First-principles data

Calculations on mode I cleavage on (10-11) in hexagonal VSi2 (P6222) (C40 structure, corrugated cleavage plane with the two sides interlocking by 0.03 Å, Si-terminated on both sides) with r²SCAN yield a longitudinal stiffness coefficient C_nnnn along the plane normal n of 395 GPa.
With r2SCAN+rVV10, we obtain for mode I cleavage on (0001) in hexagonal MoSe2 (P63/mmc) (polytype: 2H, plane spacing at the cut: 3.24 Å, termination: Se on each face) a longitudinal stiffness coefficient C_nnnn along the plane normal n of 47 GPa.